Simulation summary

| Crystal | Space group | Functional | Fröhlich coupling constant αh | Frohlich parameter (electron) |
|---|---|---|---|---|
| xenotime-type scandium phosphate | - | r²SCAN | 4.3 | 6.2 |
| AlIn7Sb8 | #216 | r²SCAN | 0.12 | 0.031 |
| Mg6SeS5 | #12 | r²SCAN | 2.5 | 1.3 |
| Al3GaN4 | #31 | r²SCAN | 1.4 | 0.66 |
| ZnAl2GeN4 | I-42m | r²SCAN | 1.3 | 0.58 |
| scheelite-type SrMoO4 | I41/a | r²SCAN | 5.7 | 5.2 |
| ScGaO3 | C2/c | r²SCAN | 3.9 | 1.7 |
| BaP4Te2 | #62 | r²SCAN | 0.96 | 0.86 |